DFT results

formula & symmetry & method & result & expt. \\
\hline
KNa$_{3}$C$_{18}$F$_{2}$ & P6/mmm, no. 191 & r2SCAN meta-GGA & volumetric mass density 2.25 g cm⁻³; decomposition energy ΔE$_{d}$ (compound minus competing phases) 82 meV atom⁻¹; cohesive energy per atom 6.38 eV per atom; electronic DOS g(E$_{F}$) 0.23 per eV per atom & - \\
Li2C2 & P63/mmc & r²SCAN+rVV10 & volumetric mass density 1.30 g cm⁻³; decomposition energy ΔE$_{d}$ (compound minus competing phases) 120 meV atom⁻¹; cohesive energy per atom 4.63 eV per atom & Li2C2 (orthorhombic, Immm): density = 1.31 g/cm³ (X-ray) \\
barium monogermanide & Cmcm, no. 63 & r2SCAN meta-GGA & volumetric mass density 5.27 g cm⁻³; cohesive energy per atom 3.68 eV per atom; electronic DOS g(E$_{F}$) 0.226 per eV per atom & - \\
barium hydride chloride & P4/nmm, no. 129 & r²SCAN+rVV10 & volumetric mass density 4.20 g cm⁻³; decomposition energy ΔE$_{d}$ (compound minus competing phases) -45 meV atom⁻¹; cohesive energy per atom 3.86 eV per atom & density = 4.15 g/cm³ (PbFCl type) \\
CoTiTa2O8 & Immm & r²SCAN+U & volumetric mass density 7.37 g cm⁻³; decomposition energy ΔE$_{d}$ (compound minus competing phases) 40 meV atom⁻¹ & - \\
RuBi$_{2}$Sb$_{2}$I$_{2}$ & Cm, no. 8 & optB86b-vdW & volumetric mass density 7.29 g cm⁻³; decomposition energy ΔE$_{d}$ (compound minus competing phases) 82 meV atom⁻¹ & - \\
Bi$_{2}$Sb & Imma, no. 74 & r²SCAN+rVV10 & volumetric mass density 8.76 g cm⁻³; decomposition energy ΔE$_{d}$ (compound minus competing phases) 22 meV atom⁻¹; cohesive energy per atom 2.59 eV per atom; electronic DOS g(E$_{F}$) 0.10 per eV per atom & Bi2Sb (R-3m): density = 8.886 g/cm³ (287.15 K, specific gravity of Bi-Sb alloy) \\
TiNb2Te6 & R-3 & vdW-DF-cx & volumetric mass density 7.20 g cm⁻³; decomposition energy ΔE$_{d}$ (compound minus competing phases) 37 meV atom⁻¹; electronic DOS g(E$_{F}$) 0.68 per eV per atom & - \\
InTaO$_{3}$ & R-3, no. 148 & r2SCAN meta-GGA & volumetric mass density 6.48 g cm⁻³; decomposition energy ΔE$_{d}$ (compound minus competing phases) 68 meV atom⁻¹; cohesive energy per atom 6.20 eV per atom & - \\
W$_{2}$RhPt$_{3}$ & Pmm2, no. 25 & r2SCAN meta-GGA & volumetric mass density 19.55 g cm⁻³; decomposition energy ΔE$_{d}$ (compound minus competing phases) -8 meV atom⁻¹; cohesive energy per atom 6.74 eV per atom; electronic DOS g(E$_{F}$) 0.48 per eV per atom & - \\
TaSbO$_{5}$ & P-1, no. 2 & r2SCAN meta-GGA & volumetric mass density 7.68 g cm⁻³; decomposition energy ΔE$_{d}$ (compound minus competing phases) -25 meV atom⁻¹; cohesive energy per atom 5.77 eV per atom & - \\
Li$_{3}$Pd$_{2}$CuH$_{9}$ & R-3m, no. 166 & r2SCAN meta-GGA & volumetric mass density 3.76 g cm⁻³; decomposition energy ΔE$_{d}$ (compound minus competing phases) 126 meV atom⁻¹; cohesive energy per atom 2.67 eV per atom; electronic DOS g(E$_{F}$) 0.12 per eV per atom & - \\
CaCu2Ga & Pnma & r2SCAN meta-GGA & volumetric mass density 5.60 g cm⁻³; decomposition energy ΔE$_{d}$ (compound minus competing phases) 34 meV atom⁻¹; cohesive energy per atom 3.45 eV per atom; electronic DOS g(E$_{F}$) 0.29 per eV per atom & - \\
KCoMn$_{2}$O$_{6}$ & C2/m, no. 12 & r²SCAN+U & volumetric mass density 4.52 g cm⁻³; decomposition energy ΔE$_{d}$ (compound minus competing phases) 52 meV atom⁻¹ & - \\
In2S3 & I41/amd & HSE06 hybrid DFT & volumetric mass density 4.51 g cm⁻³; decomposition energy ΔE$_{d}$ (compound minus competing phases) -40 meV atom⁻¹ & density = 4.63 g/cm³ \\
PbVO3 & I4/m & r²SCAN+U & volumetric mass density 7.10 g cm⁻³; decomposition energy ΔE$_{d}$ (compound minus competing phases) 22 meV atom⁻¹ & - \\
TiSnO$_{3}$ & R3m, no. 160 & r2SCAN meta-GGA & volumetric mass density 5.64 g cm⁻³; decomposition energy ΔE$_{d}$ (compound minus competing phases) 113 meV atom⁻¹; cohesive energy per atom 5.74 eV per atom & - \\
Si$_{3}$As$_{4}$ & C2/m, no. 12 & r2SCAN meta-GGA & volumetric mass density 3.53 g cm⁻³; decomposition energy ΔE$_{d}$ (compound minus competing phases) 39 meV atom⁻¹; cohesive energy per atom 3.72 eV per atom & - \\
Zr$_{4}$Mo & I4/m, no. 87 & r2SCAN meta-GGA & volumetric mass density 7.11 g cm⁻³; decomposition energy ΔE$_{d}$ (compound minus competing phases) 37 meV atom⁻¹; cohesive energy per atom 5.68 eV per atom; electronic DOS g(E$_{F}$) 1.20 per eV per atom & - \\
alpha-nickel(II) sulfide & P6$_{3}$/mmc, no. 194 & r2SCAN meta-GGA & volumetric mass density 5.37 g cm⁻³; decomposition energy ΔE$_{d}$ (compound minus competing phases) -24 meV atom⁻¹; cohesive energy per atom 4.29 eV per atom & density = 5.5 g/cm³ (NiAs type); NiS (millerite, R3m): cohesive energy = 4.12 eV per atom \\
Ta$_{3}$WN$_{4}$ & P-6m2, no. 187 & r2SCAN meta-GGA & volumetric mass density 15.32 g cm⁻³; decomposition energy ΔE$_{d}$ (compound minus competing phases) 94 meV atom⁻¹; cohesive energy per atom 7.40 eV per atom; electronic DOS g(E$_{F}$) 0.37 per eV per atom & - \\
LaB3O6 & P63 & r2SCAN meta-GGA & volumetric mass density 4.90 g cm⁻³; decomposition energy ΔE$_{d}$ (compound minus competing phases) 130 meV atom⁻¹; cohesive energy per atom 6.81 eV per atom & LaB3O6 (C2/c): density = 4.2 g/cm³ (single crystal, X-ray density, X-ray diffraction) \\
Ca7Bi3O2 & Cmmm & r²SCAN+rVV10 & volumetric mass density 5.30 g cm⁻³; decomposition energy ΔE$_{d}$ (compound minus competing phases) 114 meV atom⁻¹; cohesive energy per atom 4.10 eV per atom; electronic DOS g(E$_{F}$) 0.32 per eV per atom & - \\
1T-silicon ditelluride & - & r²SCAN+rVV10 & volumetric mass density 5.62 g cm⁻³; decomposition energy ΔE$_{d}$ (compound minus competing phases) 121 meV atom⁻¹; cohesive energy per atom 3.24 eV per atom; electronic DOS g(E$_{F}$) 0.489 per eV per atom & SiTe2 (CdI2 type, P-3m1): density = 4.39 g/cm³ (pycnometry) \\
CdZn3Te4 & P-43m & r2SCAN meta-GGA & volumetric mass density 5.64 g cm⁻³; decomposition energy ΔE$_{d}$ (compound minus competing phases) 11 meV atom⁻¹; cohesive energy per atom 2.37 eV per atom & - \\
neodymium nitride & P6$_{3}$mc, no. 186 & r2SCAN meta-GGA & volumetric mass density 6.57 g cm⁻³; decomposition energy ΔE$_{d}$ (compound minus competing phases) 64 meV atom⁻¹ & NdN (cubic, Fm-3m): density = 7.69 g/cm³ (theoretical density) \\
TiNbMoSb$_{2}$Te$_{5}$ & Cm, no. 8 & r²SCAN+rVV10 & volumetric mass density 7.96 g cm⁻³ & - \\
Ti$_{4}$CAs$_{3}$ & P6$_{3}$/mmc, no. 194 & r2SCAN meta-GGA & volumetric mass density 5.82 g cm⁻³; decomposition energy ΔE$_{d}$ (compound minus competing phases) 78 meV atom⁻¹; cohesive energy per atom 5.33 eV per atom; electronic DOS g(E$_{F}$) 0.60 per eV per atom & - \\
wurtzite AlAs & P63mc & r2SCAN meta-GGA & volumetric mass density 3.70 g cm⁻³; decomposition energy ΔE$_{d}$ (compound minus competing phases) 6 meV atom⁻¹; cohesive energy per atom 3.85 eV per atom & AlAs (F-43m): cohesive energy = 178 kcal/mol; AlAs (cubic, F-43m): density = 3.76 g/cm³ (300 K) \\
SiS$_{2}$F$_{12}$ & P-3, no. 147 & r²SCAN+rVV10 & volumetric mass density 2.63 g cm⁻³; decomposition energy ΔE$_{d}$ (compound minus competing phases) 13 meV atom⁻¹; cohesive energy per atom 3.74 eV per atom & - \\
trigonal Na1 Sc2 Se3 & No. 164 & r2SCAN meta-GGA & volumetric mass density 4.40 g cm⁻³; decomposition energy ΔE$_{d}$ (compound minus competing phases) 4 meV atom⁻¹; cohesive energy per atom 4.62 eV per atom; electronic DOS g(E$_{F}$) 0.31 per eV per atom & - \\
rock-salt manganese selenide & - & r²SCAN+U & volumetric mass density 5.43 g cm⁻³; decomposition energy ΔE$_{d}$ (compound minus competing phases) 35 meV atom⁻¹ & density = 5.45 g/cm³ \\